Calculated properties

At the one-shot HSE06 on r2SCAN+rVV10 orbitals and geometries level, a freestanding HfO2 membrane with (101) faces and 8 cation layers, derived from the polar oIII polymorph (Pca2_1) (polar axis: c, positive face: 1 × (O → N) per cell, negative face: 1 × (O → F) per cell, cell area: 36 Å²) (remark: this method missed its lab check; the k-mesh can miss a band edge) shows an ionisation energy from the bulk band edge (polarisation's positive face) of 7.62 eV and an IE from the bulk valence band edge (P⁻ face) of 8.34 eV.
According to r2SCAN+rVV10, a free-standing (111) film of 5 cation layers cut from polar orthorhombic (Pca21) ZrO2 (polar axis c, with 2 H2O taken up on each face and 1 × (H⁺ taken off on the positive face and H⁺ added on the negative face) per 46 Å² cell) (remark: the same calculation in HSE06 missed its lab check; sensitive to the arrangement of H; the k-mesh can miss a band edge) has an ionisation energy from the bulk band edge (polarisation's positive face) of 6.10 eV and an IE from the bulk valence band edge (P⁻ face) of 6.58 eV.
At the HSE06 on r2SCAN+rVV10 geometries level, a freestanding Hf0.5Zr0.5O2 membrane with (001) faces and 6 cation layers, derived from the polar oIII polymorph (Pca2_1) (polarized along c, alternating planes of hafnium and zirconium, ion pairs added at 1 per 26 Å², F⁻ on the positive face and H⁺ on the negative face) (remark: not checked against measurements; sensitive to the arrangement of H; the k-mesh can miss a band edge) shows an ionisation potential at the positive polar surface of 7.16 eV, an ionization energy of the negative polar surface of 7.10 eV, an electron affinity (EA) on the face with positive polarisation charge of 2.27 eV, an electron affinity E_vac − EC on the side with negative bound polarization charge of 2.21 eV and a calculated E_gap (counting any surface states) of 4.89 eV.